Computed values

Compound  Symmetry  Case  Method  Remark  Result
an isolated pair of neutral Ga and Xe atoms  -  lowest electronic state found, spin-unrestricted  scalar-relativistic MP2  unlike r2SCAN's  net number of unpaired electrons at 0.7 Å 1
NH3 adsorbed on Rh(211)  -  -  r2SCAN+rVV10//rev-vdW-DF2  the same calculation in rev-vdW-DF2 missed its lab check on binding energies; the slab's lower magnetic state isn't used  harmonic-oscillator adsorption free energy at 10 Pa, 200 °C -0.24 eV; harmonic-oscillator adsorption free energy at 10 Pa, 300 °C -0.04 eV; harmonic-oscillator adsorption free energy at 10 Pa, 400 °C 0.17 eV
an isolated pair of neutral Xe and Cs atoms  -  lowest electronic state found, relative to the separate atoms  scalar-relativistic PBE0  not checked against measurements  potential energy of interaction with the atoms 1.4 Å apart 95.11 eV; potential energy of interaction with the atoms 1.5 Å apart 70.68 eV; potential energy of interaction with the atoms 1.6 Å apart 53.37 eV; potential energy of interaction with the atoms 1.8 Å apart 29.99 eV; potential energy of interaction with the atoms 2 Å apart 16.74 eV; potential energy of interaction with the atoms 2.2 Å apart 9.388 eV
CO2* dissociation to CO* + O* on the CoSi2(110) surface exposing both Co and Si  -  -  harmonic transition-state theory on rev-vdW-DF2  this method missed its lab check on barriers  log10 of the forward rate constant in s⁻¹ at 200 °C 9.9; log10 of the forward rate constant in s⁻¹ at 300 °C 10.7; log10 of the forward rate constant in s⁻¹ at 400 °C 11.2; log10(k_rev/s⁻¹) at 300 °C, per site at unit coverages -4.5; log10 of the fraction of gas-phase collisions with the surface that lead to reaction at 300 °C -0.4
aqueous reaction C6H15FSi4 (SMILES F[Si]12C[SiH]3C[SiH](C[SiH](C3)C1)C2) + H2O → C6H17FOSi4 (SMILES C[SiH]1C[SiH]2C[SiH](C1)C[Si](O)(F)C2)  -  undissociated species, c = 1 mol/L, pure H2O as implicit solvent only  LC-ωPBE-D3(BJ)/SMD//B3LYP-D4  checked against only a few measurements  ΔrG(25 °C) -49.6 kJ/mol
fluorinated (-111)-oriented slab of monoclinic HfO2 with 18.3 × 10¹⁴ fluorine atoms per cm²  -  ligand transfer F* + Ga(CH3)3 → CH3* + GaF(CH3)2, which hands CH3 to a top Hf atom (originally bonded to 5 F and 3 O), A = 1.31 nm² per surface cell  transition-state theory on HSE06-D3(BJ)//r2SCAN+rVV10  r2SCAN+rVV10 missed its lab check on barriers; a lower path may exist; the products lie above the transition state; the starting site has a lower form; the surface is metastable, as it has a lower form  log10 of the reaction rate per free site (s⁻¹) from the gas at 1 Torr and 150 °C -2.0; log10 of the reaction rate per free site (s⁻¹) from the gas at 1 Torr and 250 °C -1.8; log10 of the reaction rate per free site (s⁻¹) from the gas at 1 Torr and 350 °C -1.6; log10 of the kinetic constant in s⁻¹ for the adsorbed molecule passing over the barrier at 150 °C 3.1; log10 of the kinetic constant in s⁻¹ for the adsorbed molecule passing over the barrier at 250 °C 4.6; log10 of the kinetic constant in s⁻¹ for the adsorbed molecule passing over the barrier at 350 °C 5.6
cubic Zn4SeS3  P-43m, #215  antimony replacing selenium (Sb_Se), atomically ordered alloy, growth limit most favourable to defect formation, antimony and selenium chemical potentials of -0.15 and -1.7 eV, respectively, measured from the elements  r2SCAN with HSE06 band edges + a polaron self-interaction correction  not checked against measurements  defect formation energy of the 0 charge state for EF at the valence band edge 1.56 eV
Cl⁻ + Hf(OH)3⁺ ion-pair channel of gas-phase HfCl(OH)3 under electron impact  -  -  CCSD(T)//ωB97X-D3(BJ)  not checked against measurements  minimum energy thermochemically required for the reaction at 0 K 8.27 eV
monoclinic HfO2(001) slab confined between the (001) faces of two Ti3AlC electrodes  -  Hf atom (bonded to 5 O at 1.98 to 2.25 Å; 2.7 Å into the monoclinic HfO2(001) from the electrode's outer plane) in a stack  PBEsol ΔSCF on r2SCAN geometries  atoms' shifts narrowly missed their lab check; one small model of the interface; the stack's own moments are left out; a final state screened by an electron from the metal, up to 1 eV under the poorly screened one; the oxide's binding energies are probably too high  ΔEB(Hf 4f) relative to HfF4 vapor (solid referred to the Fermi level, vapor to the vacuum level) -8.99 eV
N vacancy near the interface of Si3N4 on the polar faces of Al0.25Ga0.75N  -  1.2 Å into the amorphous Si3N4 from interface 1, the metal face, (0001), of Al0.25Ga0.75N against Si3N4, at a site bonded to 1 Ga + 2 Si, Fermi level at the VBM of Al0.25Ga0.75N, against N2 molecules  HISS  one site in one model; not checked against measurements  defect formation energy in charge state +3 -1.70 eV; defect formation energy in charge state +2 0.10 eV; defect formation energy in charge state +1 1.19 eV; defect formation energy in charge state 0 4.58 eV; defect formation energy in charge state -1 8.22 eV
amorphous Ta2O5 with 4.7 OH groups/nm²  -  surface O atom (bonded to 3 Ta; 2.8 Å below the surface's top heavy atom)  r2SCAN on r2SCAN+rVV10 geometries  one small patch, and a learned potential made the glass; the surface is metastable, as it has a lower form  O Bader charge (ground state) -1.27 e; q_Bader(O) with the core hole (hole charge included) -0.78 e
decomposition of surface-bound Mo(CH3)Cl to surface-bound Mo(CH3) and chlorine adatom on Mo(321)  -  -  harmonic transition-state theory on r2SCAN+rVV10//rev-vdW-DF2  the same calculation in rev-vdW-DF2 missed its lab check on barriers  log10 of the forward rate constant in s⁻¹ at 200 °C 12.2; log10 of the forward rate constant in s⁻¹ at 300 °C 12.3; log10 of the forward rate constant in s⁻¹ at 400 °C 12.4; log10(k_rev/s⁻¹) at 300 °C, per site at unit coverages 8.9
F-doped rutile TiO2 with 4 F replacing O and 1 Ti vacancy per 8 formula units  -  lowest arrangement found, stress-free, space group C2/m, the ideal rutile cell's axes a ≤ b, single domain at 0 K and fixed strain  r2SCAN+rVV10 with PBEsol's Born charges and ε∞  this method missed its lab check; undoped rutile TiO2 comes out much too soft  average static dielectric constant 75.2; static κ along the a axis 84.2; static εr along b 84.2; static dielectric constant along c 57.2
cubic InAs  F-43m, #216  In-site Sc at the (111) ISF, q = 0  r2SCAN (VASP)  -  relaxation volume far from the fault -0.6 Å^3
scission of surface-bound CCHCCHCC into surface-bound CCHCC and CHC on Ru(10-15)  -  -  rev-vdW-DF2  -  C···C distance in the TS, breaking bond 1.97 Å; absolute value of the transition-state imaginary frequency, frozen slab 488 cm-1; Bader charge on the adsorbate in the transition state (net) -1.69 e; ZPE difference between transition state and initial state -0.08 eV
clean Ge(001)-2×1  -  reaction 2 P (top layer) → P2(g) + a dimer vacancy (desorption of a group V dimer) at the two atoms of one dimer (bare P and bare P), 2.56 nm² cell  r2SCAN+rVV10  not checked against measurements  overall reaction energy, products separated 4.29 eV
amorphous SiO2 with 4.1 OH groups/nm²  -  F atom (in a molecule with no bond to the surface; bonded to C; one of 3 alike) of intact adsorbed CF3COOH, at a coverage of 0.69/nm²  HSE06 ΔSCF on r2SCAN+rVV10 geometries  not checked against measurements; one small patch, and a learned potential made the glass; the surface is metastable, as it has a lower form  ΔEB(F 1s) relative to C-bonded F in CF3COOH gas -0.79 eV
(100)-oriented MgO with a clean surface  -  reaction Mg(OCH3)* + CH3OH(g) → Mg(OCH3)2* + H* (on O) at a top Mg atom (originally bonded to 5 O), A = 1.41 nm² per surface cell  HSE06-D3(BJ)//r2SCAN+rVV10  not checked against measurements; a state may be metastable  reaction energy of the ligand's uptake -1.61 eV
the gas-phase dissociation ZrF(NH2)⁺ → Zr(NH2)⁺ + F  -  -  ωB97M-V//ωB97X-D3(BJ)  not checked against measurements  D(0 K) 6.24 eV
anatase-type TiO2  -  epitaxial (112) film at -2% misfit strain, C2/c symmetry, axes referred to the undistorted anatase cell, a ≤ b  r2SCAN+rVV10  this method missed its lab check; r2SCAN+rVV10 missed a lab check of how strain shifts anatase's soft mode  soft TO mode frequency for E ∥ a 240 cm-1; soft-mode frequency ωs in the b direction 240 cm-1; polar soft-mode frequency ωSM along c 351 cm-1; relative weight of the soft mode in the phonon part of the permittivity (E ∥ a) 0.44; soft-mode fraction of the ionic dielectric constant along b 0.44; fraction of the c-axis ionic permittivity due to the soft mode 0.96
SrRuO3/t-PbTiO3 (P4mm)/SrRuO3 (001) junction with SrO-terminated electrodes at zero bias (short circuit)  -  17 cation planes thick, ending in TiO2, cubic perovskite SrRuO3 strained to fit the film, abrupt single-domain model, with Al in place of all the outermost cations at its top interface, polarized toward the top interface, reached by spontaneous reversal from the opposite polarity  spin-polarized r2SCAN+rVV10 on geometries relaxed without spin  the same calculation in HSE06 missed its lab check; sensitive to spin; carriers spilled into the film in r2SCAN+rVV10, so barriers and fields reflect a pinned band edge, not the interface  n-type Schottky barrier with polarisation pointing away from the interface 1.97 eV; EC − EF at the interface that the polarisation points towards 1.01 eV; EF − EV at the interface that the polarisation points away from 0.03 eV; hole barrier height for polarization directed toward the interface 0.99 eV
w-Al0.67Sc0.33N with Mg at 18.8% of the metal sites and charge-balancing vacancies at 6.25% of the N sites  -  no applied stress, one SQS realization with cell contents Al23Sc16Mg9N45  r2SCAN+rVV10  the same calculation in HSE06 missed its lab check  theoretical bandgap (counting any defect levels) 1.56 eV
planar-constrained hexagonal h-GaN with 4.17% of the cations replaced by B  -  -2% biaxial strain relative to the wurtzite phase's (0001) plane, one Ga46B2N48 SQS cell  DFT (LDA)  not checked against measurements  energy relative to the wurtzite film 635.2 meV per formula unit
clean W(110) surface  -  Si atom (bonded to O and 3 C) of intact adsorbed SiMe3(OMe), at a coverage of 0.88/nm²  r2SCAN on r2SCAN+rVV10 geometries  the hole is probably overscreened in this small cell  q_Bader(Si) with the core hole (hole charge included) 2.15 e; ΔN_Bader of the adsorbate (core-hole state minus ground state, overestimates charge transfer) 0.38
non-crystalline InGaZnO4  -  Zn atom (with a share of the trapped electrons; neighbours O at 1.97 and 2.07 Å; H at 2.02 Å; nearest metal In at 2.75 Å; 1.91 Å from the defect) at an O vacancy holding one H (charge -1; as H on metal; the missing O was bonded to 1 Ga and 2 Zn; nearest metals Ga at 1.7 Å, Zn at 1.9 Å, Zn at 2.1 Å, Ga at 3.2 Å and Ga at 3.6 Å)  DFT (r2SCAN)  a learned potential made the glass; it may ionize in a larger cell; metals trap two of the electrons, and in HSE06 such forms are almost never as stable as charge +1  increase in s-electron count within the atomic sphere relative to the same atom without the defect 0.07
alpha-Al2O3  R-3c, #167  antimony replacing aluminum (Sb_Al), charge -1, spin 1/2, about C3 symmetry, nucleus: Al with 6 O at 1.85 to 2.00 Å, 4.63 Å from the atom with the most spin, mean of 3 alike  DD-PBE0 on HSE06 geometries  the isotropic part lacks core polarization  isotropic component of the aluminum-27 hyperfine interaction 4.92 MHz; ²⁷Al anisotropic hyperfine constant b (A∥ = a + 2b) 0.52 MHz
H-passivated Si(111) slab, one H per top Si atom, with 3.5 HF per square nanometre adsorbed on it  -  A = 1.15 nm² per surface cell  r2SCAN+rVV10  a rebuilt layer, which a real surface needn't reach  mean Bader charge of added H bonded to 1 Si -0.67 e; average H–Si bond length of added H bonded to 1 Si 1.485 Å
Ge-doped InGaZnO4 (R3m, 25% of In sites substituted, 3.1×10²¹ cm⁻³)  -  crystalline, Ga and Zn in distinct layers, ordered neutral dopants, lattice constants fixed at pristine r2SCAN values, SOC neglected  TASK on r2SCAN geometries  the same calculation in HSE06 missed its lab check  EF − EV 4.121 eV; increase in the optical gap ΔEg,opt 1.459 eV; electron effective mass from the plasma frequency 0.660 m0; unscreened plasma energy ħω_p 2.53 eV
MgAl2O4 spinel  Fd-3m  H on O's site  DD-RSH-CAM  this charge state isn't settled  dNN(H–Mg) at q = +1 1.95 Å; off-center displacement of H (charge state +1) 0.11 Å; dNN(H–Al) at q = -1 1.77 Å; off-center displacement of H (charge state -1) 1.35 Å
β-Si3N4(0001) with 6.0 NH2/nm² and 6.0 NH/nm²  -  band of the antisymmetric N-H stretch of weakly hydrogen-bonded NH2 bonded to Si (the higher in wavenumber of 2 such; one mode per cell) at the reacting site after the step Mo(CO)6 → Mo(CO)5* + CO, A_cell = 1.5 nm²  rev-vdW-DF2  the product may have lower forms  mean bond length ⟨r⟩ of the stretching bonds 1.018 Å
reaction MoBr4(g) + 4 SiH4(g) → MoSi2(s) + 2 SiBr2(g) + 8 H2(g), per MoBr4 consumed  -  -  ωB97M(2) with measured sublimation enthalpies and rev-vdW-DF2's formation energy of the solid  the same calculation in ωB97M-V missed its lab check  change in enthalpy on reaction, ΔH, at 298 K -1.73 eV
individual Sn atom on a free-standing 1H-WS2 membrane with a single-atom W vacancy  -  -  rev-vdW-DF2 on r2SCAN+rVV10 geometries  not checked against measurements; leaving the opening costs more  trans-sheet penetration energy barrier measured from the deepest adsorption or binding site 1.71 eV